First-principles data

According to RPBE//rev-vdW-DF2, NH2NH adsorbed on Ir(111) precovered with 1.9 hfac per nm² (1.61 nm² cell, hfac: hexafluoroacetylacetonate) (remark: the same calculation in rev-vdW-DF2 missed its lab check on clean surfaces; the clean surface's cell may differ in width) has a coverage-induced change in adsorption energy from the clean surface (positive if weaker) of -0.03 eV.